We ran PBE0-D3(BJ)//ωB97X-D3(BJ) on the gas-phase electron-impact dissociative ionization e + TaO2 → TaO⁺ + O + 2e (remark: not checked against measurements) and found that its thermochemical threshold energy at 0 K is 14.59 eV.